Simulation summary

BaTiN2 (space group Pbca) by r²SCAN+rVV10 -> density 5.00 g/cm³, energy above competing phases 34 meV/atom, cohesive energy 5.75 eV/atom
Sr3CaO4 (space group Pm-3m) by r²SCAN+rVV10 -> density 4.69 g/cm³, energy above competing phases 38 meV/atom, cohesive energy 5.48 eV/atom
tetragonal ordered Mg$_{0.5}$Cd$_{0.5}$SnAs$_{2}$ (space group I$\bar{4}$) by r²SCAN -> density 5.00 g/cm³, energy above competing phases 0 meV/atom, cohesive energy 2.91 eV/atom
triclinic SbTe$_{2}$F$_{6}$ (space group P$\bar{1}$) by r²SCAN+rVV10 -> density 4.90 g/cm³, energy above competing phases 54 meV/atom, cohesive energy 3.47 eV/atom
cubic Cu$_{2}$MoTe$_{4}$ (space group I$\bar{4}$3m) by r²SCAN -> density 4.59 g/cm³, energy above competing phases 70 meV/atom, cohesive energy 3.33 eV/atom
orthorhombic NiThO (space group Cmcm) by GGA-PBEsol -> density 10.28 g/cm³, energy above competing phases 244 meV/atom, states at Fermi level 0.43 per eV per atom
BaCu2GeSe2S2 (space group C2) by r²SCAN -> density 4.72 g/cm³, energy above competing phases 50 meV/atom, cohesive energy 3.95 eV/atom
Sr7MgPt8F48 (space group R-3) by r²SCAN0 -> density 5.20 g/cm³, energy above competing phases 32 meV/atom
rhombohedral ZrTa$_{2}$SnC$_{2}$ (space group R$\bar{3}$m) by GGA-PBEsol -> density 11.00 g/cm³, energy above competing phases 53 meV/atom, states at Fermi level 0.46 per eV per atom
RbSr5Cr8P8 (space group P4/mmm) by r²SCAN+rVV10 -> density 3.97 g/cm³, energy above competing phases 41 meV/atom, cohesive energy 3.89 eV/atom, states at Fermi level 0.48 per eV per atom
KSc2Ta3N6 (space group P-6m2) by r²SCAN -> density 8.98 g/cm³, energy above competing phases 120 meV/atom, cohesive energy 6.62 eV/atom, states at Fermi level 0.33 per eV per atom
trigonal Sc$_{2}$HfN$_{3}$ (space group P$\bar{3}$m1) by r²SCAN -> density 7.51 g/cm³, energy above competing phases 13 meV/atom, cohesive energy 6.95 eV/atom, states at Fermi level 0.17 per eV per atom
Mn2FeVN4 (space group P4/mmm) by r²SCAN -> density 6.25 g/cm³, energy above competing phases 98 meV/atom, cohesive energy 4.94 eV/atom, states at Fermi level 0.50 per eV per atom
orthorhombic Ni$_{2}$VPb (space group Pmmn) by r²SCAN -> density 9.40 g/cm³, energy above competing phases 185 meV/atom, cohesive energy 4.18 eV/atom, states at Fermi level 0.72 per eV per atom
orthorhombic ZnTiO$_{3}$ (space group Imma) by r²SCAN+U -> density 4.81 g/cm³, energy above competing phases 10 meV/atom; vs experimental value: ZnTiO3 (R-3): density 5.12 g/cm³ (298 K)
tetragonal La$_{3}$AuO$_{4}$ (space group P4/mmm) by r²SCAN -> density 7.06 g/cm³, energy above competing phases 77 meV/atom, cohesive energy 6.44 eV/atom